Calculated properties

ωB97M-V/SMD//B3LYP-D4 with no outer waters gives the aqueous species VO₂(C₂H₄NO₂)(OH)⁻ (distorted trigonal bipyramidal, singlet, ligand bound by 1 amine N and 1 carboxyl O; ligand, in any protonation state: glycinate) a Wiberg bond index between V and the carboxyl O of the ligand of 0.36, a V–ligand Wiberg bond order (amine N donor) of 0.35, a V–O(oxo) WBI of 1.74 and a Wiberg index W_V–OH of 0.70.
r2SCAN-D4//ωB97X-D3(BJ) gives the gas-phase ion-pair formation e⁻ + Mg(NEtMe)(OH) → Mg(NEtMe)⁺ (rearranged) + OH⁻ + e⁻ (remark: not checked against measurements) a thermochemical onset at 0 K of 9.56 eV.
PBE0-D3(BJ)//ωB97X-D3(BJ) predicts that the gas-phase dissociative electron attachment e⁻ + LaCp3 → LaCp2⁻ + Cp (remark: not checked against measurements; a ground state's spin is unsure) has a thermochemical onset at 0 K of 3.61 eV.
r2SCAN + Boltzmann transport with a constant mean free path gives orthorhombic CoAs₂ in Pnnm (at the r2SCAN equilibrium geometry, lattice constants ordered c < a < b) (remark: this method missed its lab check; so anisotropic that a polycrystal's value can lie far from the mean) a nH(295 K) from the magnitude of the mean Hall coefficient of 14.9 ×10²² cm⁻³ and a ratio of Hall mobility to mean free path (in nm) at 295 K of 0.181 cm²/(V s).